Computed values

a L12 AuCu3(221) slab was studied in RPBE, where its work function φ equals 4.49 eV.
Within r2SCAN meta-GGA, a Rh2HfGd(110) slab [Fm-3m] is found to have a work function φ of 3.59 eV.
NbHf3O [Pm-3m] was studied in r2SCAN meta-GGA, where its density equals 12.21 g cm⁻³, its energy above the convex hull of competing phases equals 87 meV per atom, its E_coh equals 6.76 eV/atom and its electronic DOS g(E_F) equals 0.48 per eV per atom.
Within r2SCAN meta-GGA, Sr7Pb3N2 [I4/mmm] is found to have a net magnetization of 0.00 μB/atom.
Sc6Sb5Te [C2/m] was studied in r2SCAN meta-GGA, where its net magnetization equals 0.00 μB/atom.
Within r2SCAN meta-GGA, a VCa16Si7O32(111) slab [P1] is found to have a γ_surf of 0.94 J/m².
LaPt2Ge2 [P4/nmm] was studied in r2SCAN+rVV10, where its atomic volume equals 19.2 Å³/atom.
Within r2SCAN meta-GGA, the dilute limit of Hf doping in Ti2CN [R-3m] is found to have a Hf solution enthalpy of -1.79 eV, a solution enthalpy ΔH_sol of Hf at the solid solubility limit of 0.43 eV and a misfit volume of Hf of 5.2 Å3.
MgBi2O4 [C2/m] was studied in r2SCAN meta-GGA, where its rigidity modulus equals 35 GPa and its tensile modulus equals 87 GPa.
scheelite-type TcKO4 was studied in r2SCAN meta-GGA, where its net magnetization equals 0.00 μB/atom.
Within r2SCAN meta-GGA, IrPS [P213] is found to have a calculated VBM–CBM gap of 2.10 eV.
InMgAgSe3 [C2221] was studied in HSE06 hybrid DFT, where its calculated VBM–CBM gap equals 1.69 eV.
MoV7Bi8O32 [C2] was studied in r2SCAN meta-GGA, where its net magnetization equals 0.00 μB/atom.
a β-AgMgSb(113) slab was studied in r2SCAN meta-GGA (remark: perhaps lowered by a distortion), where its γ_surf equals 0.50 J/m².
Within r2SCAN+U, a neutral V vacancy in ZnV2O6 [Pbcn] is found to have a change in total cell magnetization due to one vacancy of 1 μB.
Within r2SCAN meta-GGA, V2Ti [I4/mmm] is found to have a density of 5.38 g cm⁻³, an energy above the convex hull of competing phases of -17 meV per atom, an E_coh of 4.69 eV/atom and an electronic DOS g(E_F) of 1.02 per eV per atom.
Within HSE06 hybrid DFT, Al2ZnSe2S2 [C2] is found to have a calculated VBM–CBM gap of 3.54 eV.
Within r2SCAN+rVV10, Pt2MnSe6 [P-31m] is found to have an atomic volume of 21.1 Å³/atom.
InBiSe [Pnma] was studied in HSE06 hybrid DFT, where its calculated direct gap E_g^dir equals 1.14 eV and its calculated electronic band gap E_g with SOC included equals 0.47 eV.
a Ga3Co2Nd(100) slab [Cmcm] was studied in RPBE, where its ΔE_ads of undissociated NH3 at the RPBE level equals -0.62 eV.
Within r2SCAN meta-GGA, Cu2SrSi2 [I4/mmm] is found to have a bulk modulus of 92 GPa.
Within r2SCAN meta-GGA, CaBeO2 [I-42d] is found to have a rigidity modulus of 57 GPa and a tensile modulus of 149 GPa.
a Bi15YO24(112) slab [Pm] was studied in r2SCAN+rVV10, where its γ_surf equals 0.68 J/m².
Within r2SCAN meta-GGA, an Al8Cu4Ag3RbTe16(101) slab [I-4] (remark: may be polar) is found to have a γ_surf of 0.37 J/m².
Bi2Si3O9 [P63/m] was studied in an optimally tuned hybrid (PBE-based, with a spin-orbit correction), where its calculated difference between the minimum direct gap and the fundamental gap with the optimally tuned hybrid functional equals 0.00 eV.
Within a hydrogen-like model (on r2SCAN+rVV10's band mass), Mg(Sc) in Sc3LaTe6 [P21/m] (remark: a hydrogen-like estimate) is found to have an ionisation energy of the defect's deepest level with respect to the closer band edge of 0.02 eV and an acceptor charge transition level referenced to the VBM of 0.02 eV.
The (33-1) surface of MgCd2Te3 [Cc] was studied in r2SCAN meta-GGA, where its γ_surf equals 0.31 J/m².
a CuYTe2(01-12) slab [P3m1] was studied in r2SCAN meta-GGA, where its γ_surf equals 0.35 J/m².
Within DFT (PBEsol), Li5As4 [C2/m] is found to have a formation energy per atom of -0.52 eV/atom.
Within r2SCAN+rVV10, Al2GeI8 [C2/m] is found to have a shallow-donor binding energy in the hydrogenic effective-mass approximation of 214.91 meV, an effective Bohr radius of a hydrogenic donor of 4.7 angstrom and a static relative permittivity ε_r screening a point charge of 7.7.
Within r2SCAN meta-GGA, an Ag4Mg6La(21-30) slab [P-6m2] is found to have a γ_surf of 0.91 J/m².
a CuHf4N2(011) slab [Cmcm] was studied in r2SCAN meta-GGA, where its γ_surf equals 2.32 J/m².